{"formula": "amorphous HfO2 with 6.7×10¹⁴ OH/cm²", "case": "reaction Hf(NMe2)4 → HfC8H24N4(H)* (in which the surface's O-H bond parts, with what it took from the surface in brackets; Hf(NMe2)4 = tetrakis(dimethylamido)hafnium) at a full inhibitor layer of 1-hexyne (bound by BuCCH + OH* → C6H9* + H2O; 5.0 per nm²), 1.19 nm² cell", "xc": "r2SCAN+rVV10", "remark": "an unconfirmed saddle; one patch of a glass that a learned potential made; the inhibitors move aside, over an unknown barrier", "N–H distance between the reacting atoms in the transition state [Å]": 1.27, "O–H distance between the reacting atoms in the transition state [Å]": 1.29}
{"formula": "α-cristobalite SiO2(101) slab terminated with chlorine at 4.9 atoms/nm²", "case": "reaction MoCl5 → MoCl4* + Cl* (opening one of the surface's Si-O bonds), 1.63 nm² cell, gas at 10 Pa", "xc": "transition-state theory on HSE06-D3(BJ)//r2SCAN+rVV10", "remark": "r2SCAN+rVV10 missed its lab check on sticking probabilities; a lower path may exist; the product can fall back, so it assumes a further step that takes 1 s; with estimated vibrations", "log10 of the net rate per site in s⁻¹ at 150 °C, for this reaction in the absence of competing ones": -35.0, "log10 of the net rate per site in s⁻¹ at 250 °C, for this reaction in the absence of competing ones": -28.6, "log10 of the net rate per site in s⁻¹ at 350 °C, for this reaction in the absence of competing ones": -24.2, "log10 of the net rate per site in s⁻¹ at 450 °C, for this reaction in the absence of competing ones": -21.9}
{"formula": "bare W(110)", "case": "HfCl4 adsorbed on a full inhibitor layer of butylsilane (bound by SiH3(nBu) → SiC4H11* + ½ H2; 4.7 per nm²), 1.48 nm² cell, gas at 10 Pa", "xc": "transition-state theory on optB88-vdW//r2SCAN+rVV10", "remark": "not checked against measurements; with estimated vibrations", "log10 of the equilibrium site occupancy (fraction of sites) by the intact molecule at 250 °C, neglecting reactions": -8.8}
{"formula": "bare (0001) face of ruthenium", "case": "(cyclopentadienyl)tris(dimethylamido)hafnium adsorbed on a full inhibitor layer of octylphosphonic acid (bound by OctPO3H2 → PC8H18O3* + ½ H2; 5.7 per nm²), less one molecule per cell,, 1.57 nm² cell, gas at 10 Pa", "xc": "transition-state theory on rev-vdW-DF2//r2SCAN+rVV10", "remark": "not checked against measurements; the reference layer relaxed to a lower form; with estimated vibrations", "log10 of the equilibrium site occupancy (fraction of sites) by the intact molecule at 250 °C, neglecting reactions": -9.8}
{"formula": "clean TiN(100)", "case": "H2 adsorbed on a full inhibitor layer of hexafluoroacetylacetone (enol) (bound by Hhfac → C5HO2F6* + ½ H2; 2.8 per nm²), 1.78 nm² cell", "xc": "optB88-vdW//r2SCAN+rVV10", "remark": "r2SCAN+rVV10 missed its lab check on layers' densities and losses", "molecular adsorption energy (negative if bound) [eV]": -0.20}
{"formula": "bare Cu(111)", "case": "reaction HfCl4 → HfCl3* + Cl* at a full inhibitor layer of 1,3-diisopropylimidazol-2-ylidene (bound by IiPr → IiPr*; 1.3 per nm²), 1.48 nm² cell, gas at 10 Pa", "xc": "transition-state theory on r2SCAN+rVV10", "remark": "not checked against measurements; from a constrained structure, not a true saddle; the product can fall back, so it assumes a further step that takes 1 s; the top may be a constrained point on the way into the layer; with estimated vibrations", "log10 of the net rate per site in s⁻¹ at 150 °C, for this reaction in the absence of competing ones": 0.4, "log10 of the net rate per site in s⁻¹ at 250 °C, for this reaction in the absence of competing ones": -2.0, "log10 of the net rate per site in s⁻¹ at 350 °C, for this reaction in the absence of competing ones": -3.6}